Simulation summary

gaseous Cu(nacnac)(SMe2), name: (dimethyl sulfide)(N,N'-dimethyl-2,4-pentanediiminato)copper
functional: G0W0@ωB97X-D3(BJ)//ωB97X-D3(BJ)
remark: not checked against measurements
ionisation energy of occupied level 13, counted from the highest, degenerate levels grouped: 12.2 eV
ionisation energy of occupied level 14, counted from the highest, degenerate levels grouped: 12.5 eV
ionisation energy of occupied level 15, counted from the highest, degenerate levels grouped: 13.3 eV
ionisation energy of occupied level 16, counted from the highest, degenerate levels grouped: 13.6 eV
ionisation energy of occupied level 17, counted from the highest, degenerate levels grouped: 13.9 eV
ionisation energy of occupied level 18, counted from the highest, degenerate levels grouped: 14.1 eV

short-circuited TiN(111)/Hf0.5Zr0.5O2(001)/TiN(111) capacitor with a polar Pca2_1 film and N-terminated electrodes, 8 cation planes thick, ordered alloy, rock-salt TiN strained to fit the film, abrupt single-domain model, polarization counted from cubic fluorite, with 1 O added for each outermost cation at its top interface, polarized toward the top interface
functional: RPBE on r2SCAN+rVV10 geometries
remark: not checked against measurements; an electrode reconstructed; an electrode reconstructed in the reference capacitor
ΔΦBn (top interface, vs. stoichiometric interface): -1.86 eV

amorphous In-Zn oxide (In:Zn = 5:1), O atom (bonded to 4 In; 3.97 Å from the defect) at an O vacancy (charge +2; the missing O was bonded to 4 In; nearest metals In at 2.2 Å, In at 2.2 Å, In at 2.4 Å, In at 2.4 Å and In at 3.0 Å)
functional: LAK on r2SCAN geometries
remark: such values missed their lab check; a learned potential made the glass; the sign means little, as η is near 1
¹⁷O QCC (C_Q): 1.90 MHz

cubic Y2O3 [Ia-3], Ti_Y, Y site in a shell of 6 O, mean radius 2.28 Å, charge states 0 and -1 with net moments of 1 μB and 2 μB respectively
functional: DFT-HSE06
remark: such energies were too low in their lab check
vertical optical ionization energy, electron to the conduction band, initial charge state -1: 1.69 eV

hydroxylated monoclinic HfO2(-111), with 2.3 terminal OH and 2.3 bridging OH per nm², reaction O-Ti(OiPr)3* + H2O → O-Ti(OH)(OiPr)2* + iPrOH (co-reactant's ligand exchange; following O-H* + Ti(OiPr)4 → O-Ti(OiPr)3* + iPrOH; the grafted Ti is bonded to two O of the surface), 1.31 nm² cell
functional: r2SCAN+rVV10
zero-point energy correction to the activation energy from the adsorbed state: -0.11 eV
ZPE correction to the apparent activation barrier, measured from the separated reactants: 0.01 eV
zero-point vibrational energy (ZPVE) correction to the adsorption energy of the reactant before it reacts: 0.12 eV
ΔZPE of reaction (separated reactants → separated products): 0.05 eV

the reaction Ni(CH2CHCH2)(Cp)* → Ni(CH2CCH2)(Cp)* + H* on Ni-terminated δ-Ni2Si(100) (axes b < a < c) precovered with 4.8 I per nm², 1.05 nm² cell
functional: harmonic transition-state theory on r2SCAN+rVV10//rev-vdW-DF2
remark: the same calculation in rev-vdW-DF2 missed its lab check on clean surfaces' barriers; the barrier may be too high, as the path starts above the reactants' lowest state; the layer rearranges into a higher form than its reference, and a lower one may exist; a lower path may have been missed; may be too fast, as any rise to the separated fragments isn't counted
log10(k1/s⁻¹), forward step, T = 200 °C: 2.1
log10(k1/s⁻¹), forward step, T = 300 °C: 4.1
log10(k1/s⁻¹), forward step, T = 400 °C: 5.4

pristine TiN (100) facet, C atom (bonded to 3 H and O; one of 3 alike) of intact adsorbed Si(nPr)(OMe)3, surface coverage 0.56 nm⁻²
functional: r2SCAN on r2SCAN+rVV10 geometries
atoms-in-molecules (AIM) charge on C in the ground state: 0.50 e
range of initial-state C 1s core-level shifts among like atoms (max − min): 0.33 eV

amorphous oxide with a metal composition of In:Ga:Zn = 1:1:2, Ga atom (bonded to 4 O; 3.04 Å from the defect) at interstitial H (charge -1; as a hydroxyl; nearest metals Zn at 2.4 Å, Zn at 2.5 Å, Zn at 2.5 Å, Ga at 2.5 Å and Zn at 2.9 Å)
functional: DFT-r2SCAN
remark: such values missed their lab check; a learned potential made the glass; it may ionize in a larger cell; metals trap two of the electrons, and in HSE06 such forms are almost never as stable as charge +1
NQCC C_Q for Ga-71: 9.9 MHz
asymmetry ηQ of the quadrupole coupling tensor: 0.63

MoSi2 [I4/mmm], off-center B_Mo
functional: RPBE
remark: not checked against measurements; only metastable, as the same atoms are lower as a pair
E_f − E_f,min for B sites, Si-rich limit bounded by zero native defect formation energy: 0.57 eV

reaction Al(N(CH3)2)3* → Al(N(CH3)2)2* + N(CH3)2* on Al-terminated RuAl(100) precovered with 3.1 N(CH3)2 per nm², lateral cell area: 1.61 nm²
functional: harmonic transition-state theory on rev-vdW-DF2
remark: this method missed its lab check on clean surfaces' barriers; the layer rearranges into a higher form than its reference, and a lower one may exist; the search may have missed a lower arrangement of the layer; any barrier to entering the layer is left out; may be too fast, as any rise to the separated fragments isn't counted
log10 of the reactive sticking probability at 300 °C, assuming no blocking by the layer: 0.0

the reaction Al(CH3)3* → Al(CH3)2* + CH3* on Al-terminated Al3Ti(110) precovered with 6.4 I per nm², 1.4 nm² cell
functional: harmonic transition-state theory on r2SCAN+rVV10//rev-vdW-DF2
remark: the same calculation in rev-vdW-DF2 missed its lab check on clean surfaces' barriers; the layer has a lower arrangement that the search missed; the layer rearranges into a higher form than its reference, and a lower one may exist
log10(k1/s⁻¹), forward step, T = 200 °C: -1.0
log10(k1/s⁻¹), forward step, T = 300 °C: 1.1
log10(k1/s⁻¹), forward step, T = 400 °C: 2.5
log10 of the reactive sticking probability at 300 °C, assuming no blocking by the layer: -11.1

reaction Rh(CH2CHCHCH2)(Cp)* → Rh(CH2CHCHCH2)* + (Cp)* on Rh(111) precovered with 12.7 H per nm², lateral cell area: 1.57 nm²
functional: rev-vdW-DF2
remark: this method missed its lab check on clean surfaces' barriers; the top lies below the separated reactants or products
apparent activation energy relative to the gas-phase reactant: -1.95 eV
ΔETS relative to the clean surface (gas-phase reference for both): 0.88 eV

(10-14) facet of NiCl2, ligand transfer Cl* + Ga(CH3)3 → CH3* + GaCl(CH3)2, which hands CH3 to a top Ni atom (originally bonded to 5 Cl), A = 1.44 nm² per surface cell
functional: r2SCAN+rVV10
remark: its electronic state is in doubt; the product has a lower form
ΔZPE of reaction (separated reactants → separated products): -0.01 eV

the aqueous cleavage of the Ti-O bond of Ti(OH)F2-OTi(OH)3 (a cluster model of TiO2) by F⁻, 3 further explicit waters, etchant at 1 mol/L, a path on which the metal first binds the new group
functional: r2SCAN-D4/SMD//B3LYP-D4
remark: this method missed its lab check; includes the metal's uptake of water; the metal may hold too few waters; forms with a further bridge, which can be much lower, were left out
reactant-complex free energy at 25 °C, referenced to the free reactants: -33.0 kJ/mol
G_rel of the Ti–F bond-forming, H-transfer transition state TS1 (25 °C, zero at separated reactants): -0.9 kJ/mol
ΔG for forming the first intermediate, with the bond unbroken and a new non-water ligand on the metal, from the separate reactants at 25 °C: -48.0 kJ/mol
free energy of the hydrogen-transfer transition state TS2 with respect to the isolated reactants at 25 °C: -18.6 kJ/mol
free energy of intermediate 2, with the bond unbroken and a new non-aqua ligand on the metal centre, relative to the isolated reactants at 25 °C: -42.2 kJ/mol
Gibbs energy ΔG of the post-reactive complex relative to the reactants at infinite separation (25 °C): -24.2 kJ/mol

gas-phase dissociation CoCp(CO)(thf)⁻ (in loosely held pieces) → CoCp(thf)⁻ (as loosely held pieces) + CO, thf: tetrahydrofuran
functional: ωB97M-V//ωB97X-D3(BJ)
remark: not checked against measurements; spin-contaminated
reaction energy for dissociation at 0 K: 2.16 eV

HfF3-NH2 + HF/H3O⁺ reaction (aq, Hf–N cleavage, cluster model of oxidized Hf nitride surface), 3 more waters included explicitly, 1 mol dm⁻³ etchant with its components already associated, metal first takes up the new ligand
functional: LC-ωPBE-D3(BJ)/SMD//B3LYP-D4
remark: this method missed its lab check; the metal has fewer neighbors than in many solids, so may react far more easily than its film; the metal may hold too few waters; ωB97M-V's barriers on metals are below measured ones
overall free-energy barrier ΔG‡ (25 °C, largest climb from the reactants or any earlier minimum): 52.4 kJ/mol
log10 of the reaction rate per bond in 1/s from the Eyring equation at 25 °C with the preassociated etchant complex at 1 M: 3.6